DFT results

r2SCAN+rVV10 gives trigonal Nb3SeI3Br4 (space group P3m1, trigonal) (at 300 K) a lattice contribution to the thermal conductivity parallel to a of 3.9 W/m·K, a lattice thermal conductivity along [010] of 3.9 W/m·K and a κ_lat (c axis) of 0.92 W/m·K.